a mean-field microkinetic model on r2SCAN+rVV10//rev-vdW-DF2 (worse than guessing on published processes) gives thermal ALD of ZrSi2 on Si-terminated ZrSi2(021) (axes c < a < b) from Zr(N(CH3)2)4, then Si2Cl6, then H2 (doses: 10 Pa for 2 s then 100 Pa for 10 s then 100 Pa for 10 s, with 5 s purges) (remark: this model missed its lab check; growth from the precursor alone may be false; the model has no sink for the precursor's carbon, so any that stays limits growth; unlimited, CVD-like growth from an endless supply of gas, off the film's composition, with solid ZrC favoured) a net Si loading per cycle at T = 300 °C of 0.00 atoms/nm² and a net Zr loading per cycle at T = 300 °C of 0.54 atoms/nm².